Calculated properties

- orthorhombic RbCdZrF7 (Cmcm), holes: r²SCAN + SOC (remark: The holes are so heavy that they may hop rather than move in bands, which the calculation assumes) Seebeck coefficient at 900 K (doping 1e+18 per cm³) 824 μV/K, Seebeck coefficient at 900 K (doping 1e+19 per cm³) 626 μV/K, Seebeck coefficient at 900 K (doping 1e+20 per cm³) 427 μV/K, Seebeck coefficient at 900 K (doping 1e+21 per cm³) 224 μV/K
- rhombohedral Cu3VTe3S (R3m), holes: r²SCAN + SOC (remark: The undoped crystal's own electrons and holes change the coefficient by 10 μV/K or more up to 10¹⁸ per cm³ at 600 K and up to 10¹⁹ at 900 K, and the second set's often at heavier doping and lower temperature too. Those values hang on the gap, and on giving electrons and holes the same relaxation time. r2SCAN usually makes a gap too narrow. HSE06 gives these bands a gap of 0.99 eV) Seebeck coefficient at 300 K (doping 1e+18 per cm³) 387 μV/K, Seebeck coefficient at 300 K (doping 1e+19 per cm³) 196 μV/K, Seebeck coefficient at 300 K (doping 1e+20 per cm³) 64 μV/K, Seebeck coefficient at 300 K (doping 1e+21 per cm³) 51 μV/K
- orthorhombic BaSrAuN (Cmcm), conduction electrons: HSE06 + SOC Seebeck coefficient at 900 K (doping 1e+18 per cm³) 31 μV/K, Seebeck coefficient at 900 K (doping 1e+19 per cm³) 6 μV/K, Seebeck coefficient at 900 K (doping 1e+20 per cm³) -138 μV/K, Seebeck coefficient at 900 K (doping 1e+21 per cm³) -62 μV/K
- monoclinic Y7ScO12 (C2/c), 600 K: r2SCAN lattice thermal conductivity 4.9 W/(m K), isotopically pure lattice thermal conductivity 4.9 W/(m K), lattice thermal conductivity in 100 nm grains 3.5 W/(m K), lattice thermal diffusivity 1.8 mm²/s, isochoric heat capacity 2.69 MJ/(m³ K), heat capacity weighted anharmonic linewidth percent of frequency 3.5
- trigonal NaMnCrF6 (P321), 300 K: r²SCAN+U lattice thermal conductivity within one 100 nm grain (a) 1.9 W/(m K), lattice thermal conductivity within one 100 nm grain (b) 1.9 W/(m K), lattice thermal conductivity within one 100 nm grain (c) 1.5 W/(m K)
- monoclinic C3H8CaNO7P (P2_1): r²SCAN+rVV10 (remark: without LO-TO splitting) highest zone-center phonon frequency 3509 cm-1
- tetragonal AgMgVO4 (I-4): r2SCAN elastic constant (C11) 78.3 GPa, elastic constant (C12) 45.4 GPa, elastic constant (C13) 56.0 GPa, elastic constant (C33) 80.1 GPa, elastic constant (C44) 17.2 GPa, elastic constant (C66) 17.4 GPa
- hexagonal HfCuSn (P6_3mc): PBEsol + SOC plasma energy 2.9 eV, root mean square Fermi speed 0.42 ×10⁶ m/s, states of both spins at Fermi level 0.34 per eV per atom, electron phonon coupling lambda 0.27, transport electron phonon coupling 0.27, phonon energy below which half of the transport coupling lies 12 meV
- triclinic Gd7CoI12 (P1), 300 K: r²SCAN+rVV10 lattice thermal conductivity (a) 0.63 W/(m K), lattice thermal conductivity (b) 0.63 W/(m K), lattice thermal conductivity (c) 0.65 W/(m K)
- PbSb2O6-type CaSb2O6 (P-31m), 600 K: r2SCAN lattice thermal conductivity 6.1 W/(m K), isotopically pure lattice thermal conductivity 6.2 W/(m K), lattice thermal conductivity in 100 nm grains 4.7 W/(m K), lattice thermal diffusivity 2.2 mm²/s, isochoric heat capacity 2.84 MJ/(m³ K), heat capacity weighted anharmonic linewidth percent of frequency 2.0
- orthorhombic FeOF (Pnma), 600 K: r²SCAN+U frequency below which heat is carried (50%) 80 cm-1, frequency below which heat is carried (90%) 345 cm-1
- monoclinic Cu2ZnGeTe2S2 (C2), conduction electrons: r²SCAN + SOC (remark: The undoped crystal's own electrons and holes change the coefficient by 10 μV/K or more up to 10¹⁸ per cm³ at 600 K and up to 10¹⁹ at 900 K, and the second set's often at heavier doping and lower temperature too. Those values hang on the gap, and on giving electrons and holes the same relaxation time. r2SCAN usually makes a gap too narrow. HSE06 gives these bands a gap of 0.93 eV) Seebeck coefficient at 600 K (doping 1e+18 per cm³) -264 μV/K, Seebeck coefficient at 600 K (doping 1e+19 per cm³) -290 μV/K, Seebeck coefficient at 600 K (doping 1e+20 per cm³) -137 μV/K, Seebeck coefficient at 600 K (doping 1e+21 per cm³) -50 μV/K
- Zn2Sn2Sb3P (C2): r²SCAN + SOC (remark: The undoped crystal's own electrons and holes change the coefficient by 10 μV/K or more up to 10¹⁹ per cm³ at 600 K and up to 10¹⁹ at 900 K, and the second set's often at heavier doping and lower temperature too. Those values, of which some even have their sign reversed, hang on the gap, and on giving electrons and holes the same relaxation time. r2SCAN usually makes a gap too narrow. HSE06 gives these bands a gap of 0.55 eV) undoped Seebeck coefficient (300 K) -120 μV/K, undoped Seebeck coefficient (600 K) -98 μV/K, undoped Seebeck coefficient (900 K) -83 μV/K
- monoclinic CrF4 (C2/c): r²SCAN+U+rVV10 and HSE06 highest polar longitudinal frequency 831 cm-1
- rhombohedral Ba4ZrO6 (R-3c), 300 K: r2SCAN lattice thermal conductivity 2.1 W/(m K), isotopically pure lattice thermal conductivity 2.1 W/(m K), lattice thermal conductivity in 100 nm grains 1.7 W/(m K), lattice thermal diffusivity 1.0 mm²/s, isochoric heat capacity 1.99 MJ/(m³ K), heat capacity weighted anharmonic linewidth percent of frequency 3.3
- Zr3Te (I-4): r2SCAN mean on site force constant (Zr) 125 N/m, mean on site force constant (Te) 168 N/m